| compound | symmetry | theory | transverse speed of sound in a polycrystal [km/s] | elastic Debye temperature [K] |
|---|---|---|---|---|
| monoclinic Rb2LuScS4 | P2/m | GGA-PBEsol | 2.677 | 304.8 |
| tetragonal CoPd8 | I4/mmm | r²SCAN | 2.319 | 317.2 |
| Li6YLuAs4 | C2/m | Hartree-Fock | 3.218 | 396.8 |
| rhombohedral CuAl4GaO8 | R3m | MACE-MPA-0 (machine-learned potential) | 4.433 | 690.0 |
| triclinic ordered BeZn0.75Cd0.25Se2 | P1 | MACE-MPA-0 (machine-learned potential) | 2.567 | 308.5 |
| monoclinic CrGaNbVO8 | Cm | SevenNet-0 (machine-learned potential) | 2.997 | 426.6 |
| triclinic AgMnInSe3 | P1 | r²SCAN | 1.607 | 179.9 |
| orthorhombic ordered Sr0.75Ca0.25Se | Cmmm | GGA-PBEsol | 2.597 | 280.1 |